Crystal	Symmetry	Case	Method	Mean distance from B to 3 N neighbours (for the defect's B) [Å]	Mean distance from O to 2 Si neighbours (for the defect's O) [Å]	Net spin moment [μB]
beta-Si3N4	P63/m	B on Si's site next to O on N's site, charge 0, Cs symmetry	r2SCAN	1.495	1.648	0